a Se vacancy near the interface of amorphous Al2O3 on monolayer WSe2, 1.5 Å into the monolayer WSe2 from interface 2, at a site bonded to 3 W
functional: TASK
remark: one site in one model; shallow levels aren't counted
thermodynamically stable charge state for a Fermi energy at the VBM of single-layer WSe2: 0.00 e
q_stable (EF = E_CBM of monolayer WSe2): -1 e